Computed values

(110)-oriented Ba3O surface in Cmme, 6.0 Å film by r2SCAN meta-GGA -> work function 2.2 eV
(100)-oriented NiFeCaSi2 surface in I-4m2, 11.6 Å film by DFT-LDA -> density of states within about 0.2 eV of the Fermi level 0.742 states/eV per atom, spin polarisation near the Fermi level -10.24 %, largest spin moment on one atom 1.594 μB
SnNb2O6 in C2/m by r2SCAN+rVV10 (remark: doubtful: it includes the strain energy of another functional's geometry) -> formation energy -2.4 eV/atom
InGeI3 in Cmcm, Tl on the In site (Tl_In), 1 in 6 by r2SCAN meta-GGA -> lattice constant a 4.392 Å, lattice constant b 14.87 Å, lattice constant c 11.38 Å, mean distance from the doped site to its 8 nearest neighbours 3.637 Å, change in volume per atom 0.265 %
(110)-oriented AuCe2P2O surface in C2/m, 3.9 Å film by optPBE-vdW (remark: doubtful: it includes the strain energy of another functional's geometry) -> surface energy 1.0 J/m2
Fr2KAgF6 in Fm-3m, neutral F vacancy, 30-atom cell, from the pure elements by HSE06 hybrid DFT (remark: doubtful: it includes the strain energy of another functional's geometry) -> formation energy -1.0 eV
(100)-oriented CoVGe surface in Pnma, 8.9 Å film by HSE06 hybrid DFT -> computed band gap 0.0 eV
(100)-oriented RuMnBaP2 surface in I-4m2, 3.9 Å film by GGA-PBEsol -> density of states within about 0.2 eV of the Fermi level 0.748 states/eV per atom, spin polarisation near the Fermi level -18.77 %, largest spin moment on one atom 2.968 μB
Al3Pt2Ir in I4/mmm, neutral Al vacancy (V_Al) (next to 4 Al, 2 Ir and 6 Pt), 24-atom cell, from the pure elements by optB88-vdW (remark: doubtful: it includes the strain energy of another functional's geometry) -> formation energy 1.3 eV
SrIrIn6 in Pmma by r2SCAN meta-GGA -> density of states within about 0.4 eV of the Fermi level 0.291 states/eV per atom
HgBa2O2Br2 in C2/m by r2SCAN meta-GGA -> electron effective mass 0.54 m_e
Ac2NOCl in P3m1, neutral Ac vacancy (V_Ac) (next to 1 N and 3 O), 30-atom cell by GGA-PBEsol (remark: doubtful: the moment doesn't fit the electron count, so bands are partly filled on this k-mesh) -> net spin moment of the cell 0.875 μB, largest spin moment on one atom 0.227 μB
Y5LaN6 in C2/m, Gd on the La site (Gd_La), 1 in 4 by PBE0 -> computed widest gap near the Fermi level 1.658 eV, computed gap between filled and empty levels 1.658 eV, net spin moment of the cell 7 μB, largest spin moment on one atom 6.969 μB
Ge9C in R3m, (11-20) surface, 7.8 Å film by HSE06 hybrid DFT -> ionization potential 4.7 eV
(110)-oriented ZnPd3Mg2 surface in P4/mmm, 4.2 Å film by GGA-PBEsol -> computed band gap 0.0 eV
VAuAg2S4 in I-42m, neutral antisite vanadium on the Au sublattice, 32-atom cell by MS0 -> density of states within about 0.4 eV of the Fermi level 0.239 states/eV per atom, spin polarisation near the Fermi level 48.00 %, net spin moment of the cell 4.066 μB, largest spin moment on one atom 1.937 μB
BaRuIrO6 in P312 by r2SCAN meta-GGA -> magnetic moment 0.1 μB/atom
SnTaSe4 in C2/m, two-dimensional structure, 1 layer by rVV10 -> density of states within about 0.2 eV of the Fermi level 0.473 states/eV per atom
CuPd12Sb3 in P4/mmm, neutral antisite Sb on the Pd sublattice (Sb_Pd) (site 4 of 5), 32-atom cell, from the pure elements by r2SCAN meta-GGA -> formation energy 0.0 eV
ordered Hf0.25Ti1.75CN in R3m, Bi on the Ti site (Bi_Ti) (site 6 of 7), 4.76% Bi by HSE06 hybrid DFT -> density of states within about 0.4 eV of the Fermi level 0.196 states/eV per atom
ordered Li2BeSn0.5Ge0.5 in P-4m2 by PBEsol+D3(BJ) -> computed band gap 0.0 eV
Co3Fe in I4/mmm by GGA-PBEsol -> elastic constant C13 193.6 GPa, elastic constant C33 303.5 GPa, elastic constant C44 148.4 GPa, largest spin moment on one atom 2.550 μB, Poisson's ratio (Hill average) 0.310, longitudinal speed of sound in a polycrystal 6.312 km/s
HfTaCr in Imma by GGA-PBEsol -> volume 17 Å³/atom
(10-10)-oriented Co2Rh7 surface in P-31m, 7.9 Å film by optB86b-vdW (remark: not the ground state) -> density of states within about 0.2 eV of the Fermi level 1.718 states/eV per atom, spin polarisation near the Fermi level 1.73 %, largest spin moment on one atom 1.874 μB